DFT results

We ran HSE06 hybrid DFT on SrHfF6 (P-31c) and found that its calculated direct gap E_g^dir is 9.45 eV, its density is 4.16 g cm⁻³ and its energy relative to the most stable decomposition products is 23 meV atom⁻¹. When Cs3CuNiO5 (C2/m) is calculated with r2SCAN meta-GGA, the calculated direct gap E_g^dir is 0.50 eV. We ran r2SCAN+rVV10 on VReO6 (P1) and found that its calculated direct gap E_g^dir is 2.08 eV. When chlorine monofluoride (ClF) (P21/c, #14) is calculated with HSE06 hybrid DFT, the calculated direct gap E_g^dir is 3.81 eV. We ran HSE06 hybrid DFT on InAgOCl2 (Cmcm, #63) and found that its calculated direct gap E_g^dir is 2.68 eV. In experiments on SrWO4 (scheelite, I41/a), the density is 6.35 g/cm³ (calculated from X-ray cell). We ran HSE06 hybrid DFT on SrWO4 (I41/amd) and found that its calculated direct gap E_g^dir is 6.23 eV, its density is 5.44 g cm⁻³ and its energy relative to the most stable decomposition products is 27 meV atom⁻¹. We ran HSE06 hybrid DFT on Cu2ICl (P-4m2, #115) and found that its calculated direct gap E_g^dir is 2.33 eV. We ran r2SCAN+U on Mn2PbO3 (C2/c, #15) and found that its calculated direct gap E_g^dir is 2.32 eV.